Simulation summary

Crystal  Symmetry  Case  Theory  Remark  Result
PtAl2  Fm-3m  Ca on Pt's site  optB86b-vdW on r²SCAN geometries  not checked against measurements  Ca impurity formation energy, referenced to bulk Ca and bulk Pt 3.67 eV
bare (111)-oriented rhodium surface  -  ordered monolayer of the amine C12H27N (R-NH2 → RNH2*, R = dodecyl)  BEEF-vdW on rev-vdW-DF2 geometries  not checked against measurements; a small difference, which magnifies errors  reaction energy per additional molecule as coverage goes from 4.02 to 4.60 nm⁻² (negative if favourable) -1.0 eV; reaction energy per additional molecule as coverage goes from 4.60 to 5.36 nm⁻² (negative if favourable) -1.6 eV
hydroxylated α-cristobalite SiO2(101) with 4.9 single silanols per nm²  -  etch step (*O)2SiF2 + HF(g) + NH3(g) → (*O)SiF3 + *OH + NH3(g) (HF breaking the Si-O back bond, with NH3 as the proton's relay; once the site has reacted with 1 HF), lateral cell area of 1.63 nm²  transition-state theory on HSE06-D3(BJ)//r²SCAN+rVV10  r2SCAN+rVV10 missed its lab check on barriers; a higher saddle may lie on the way; the products lie above the transition state  lg(k/s⁻¹) at 25 °C, reactant already adsorbed 2.7; lg(k/s⁻¹) at 250 °C, reactant already adsorbed 7.2; lg(k/s⁻¹) at 600 °C, reactant already adsorbed 9.6
ZnTe  F-43m  in shear on (111) along [1-10], other stresses relaxed  PBEsol  not checked against measurements; another distortion may set in much earlier  engineering shear strain γm corresponding to the stress maximum 35 %
loss of one H atom from adsorbed CH3NH to the surface, forming CH3N* and H*, on Al-terminated Ni2Al3(10-11)  -  -  r²SCAN+rVV10//rev-vdW-DF2  the same calculation in rev-vdW-DF2 missed its lab check  activation barrier relative to the adsorbed reactant 1.60 eV
the gas-phase ligand exchange Al(CH3)2Cl + Al(N(CH3)2)3 → Al(N(CH3)2)(CH3)Cl + Al(N(CH3)2)2(CH3)  -  -  ωB97M-V//ωB97X-D3(BJ)  not checked against measurements  enthalpy of reaction at 298 K -12.1 kJ mol⁻¹; reaction Gibbs free energy (T = 100 °C, p = 1 bar) -16.6 kJ mol⁻¹; reaction Gibbs free energy (T = 200 °C, p = 1 bar) -18.0 kJ mol⁻¹; reaction Gibbs free energy (T = 300 °C, p = 1 bar) -19.3 kJ mol⁻¹; reaction Gibbs free energy (T = 400 °C, p = 1 bar) -20.7 kJ mol⁻¹
BN  F-43m  Si on B's site next to Si on B's site, charge +1, spin 1/2, about C2v symmetry, nucleus: Si with 4 N at 1.70 to 1.73 Å, part of the defect and with the most spin, mean of 2 alike  DD-PBE0 on HSE06 geometries  -  N↑ − N↓ in the atom's Voronoi cell 0.214 electrons
(0001) slab in vacuum with 6 cation layers cleaved from bulk wurtzite ZnO (space group P6_3mc)  -  2×2, +1 O²⁻ on the positive face and −1 O²⁻ on the negative face, per 36 Å² cell  LDA on r²SCAN+rVV10 geometries  not checked against measurements; unsure, as the film's gap is nearly or fully closed in r2SCAN+rVV10  surface energy σ (mean of both faces) 1.65 J/m^2; E − E_bulk(wurtzite, P63mc) 310.0 meV per cation; ΔE_vac (P+ surface minus P− surface) -0.06 eV
Si on Al's site near the interface of Al2O3 on Si(001)  -  bottom Si(001)/a-Al2O3 interface #2, 2.5 Å into the a-Al2O3, site bonded to 4 O  HISS  one site in one model; shallow levels aren't counted; includes a wider rearrangement of the stack  stable defect charge state q from VBM to CBM of Si 1 e
HfB2 (hafnium diboride)  P6/mmm  vacancy-assisted Ca migration, on the Hf sublattice, in a pair with one Hf vacancy  PBEsol on r²SCAN geometries  the same calculation in r2SCAN missed its lab check; may not be converged with the cell's size  activation energy for diffusion with a frozen-in vacancy concentration 6.70 eV
rutile tin dioxide  P42/mnm  diffusion of the S_O-V_O complex, path: the lowest for long-range travel along one line, charge +2  r2SCAN  a rival form or path lies close; not checked against measurements  lowest principal value of the migration dipole tensor, P_saddle − ⟨P_ground⟩ with the ground state averaged over its orientations (positive when it dilates the lattice) -16.1 eV; second-largest eigenvalue of the migration dipole tensor P_sad − ⟨Pgs⟩, ground state averaged over its orientations, positive sign for dilation 5.1 eV; largest principal value of the saddle-point elastic dipole tensor relative to the orientationally averaged ground-state dipole tensor (positive for lattice expansion) 13.0 eV
reaction of Al(C2H5)(CH3O)2 with CH3OH to form Al(CH3O)3 and C2H6 in the gas phase  -  -  transition-state theory with Eckart tunneling on PBE0-D3(BJ)//ωB97X-D3(BJ)  the same calculation in ωB97M-V missed its lab check on rates; overstated, as the saddle lies below the reactants  log10 of the high-pressure-limit rate constant (cm³ molecule⁻¹ s⁻¹) at 100 °C -12.1; log10 of the high-pressure-limit rate constant (cm³ molecule⁻¹ s⁻¹) at 200 °C -12.6; log10 of the high-pressure-limit rate constant (cm³ molecule⁻¹ s⁻¹) at 300 °C -13.0; log10 of the high-pressure-limit rate constant (cm³ molecule⁻¹ s⁻¹) at 400 °C -13.2
monoclinic hafnium oxide  -  Lu_Hf, charge 0, spin 1/2, about C1 symmetry, nucleus: Hf with 7 O at 2.04 to 2.20 Å, 2.11 Å from the atom with the most spin  DD-PBE0 on HSE06 geometries  a lower, rearranged state exists; the isotropic part lacks core polarization  ¹⁷⁷Hf isotropic hyperfine parameter a_iso -19.4 MHz; axial part (A∥ − A_iso)/2 of the ¹⁷⁷Hf hyperfine tensor -0.73 MHz
surface reaction CHCN_ads → CH_ads + CN_ads at the Al/Ru-terminated (110) surface of RuAl  -  -  optB88-vdW//rev-vdW-DF2  not checked against measurements  ΔrE for separately adsorbed species -0.85 eV
reaction SiH3Cl* → SiH2Cl* + H* on Si-terminated IrSi(011) (axes b < a < c) precovered with 4.4 PF3 per nm²  -  simulation cell of 1.57 nm² in the surface plane  rev-vdW-DF2  not checked against measurements  ΔrE for separately adsorbed species -0.72 eV
O_i point defect near the interface of a-HfO2 on a-InGaZn4O7  -  at a depth of 2.4 Å in amorphous HfO2 from interface 1, bonded to 3 Hf + 1 O for q = +2 and to 4 Hf for q = -2  HSE06  one site in one model; a metastable level; includes a wider rearrangement of the stack; the defect moves or rebonds away from this site; not converged with the cell's size; this method missed its lab check  (-1/-2) charge transition level above the a-InGaZn4O7 VBM 1.32 eV; depth of the (-1/-2) defect level below the conduction band edge of amorphous InGaZn4O7 1.16 eV; (-1/-2) charge transition level above the a-HfO2 VBM 1.13 eV; depth of the (-1/-2) defect level below the conduction band edge of amorphous HfO2 4.42 eV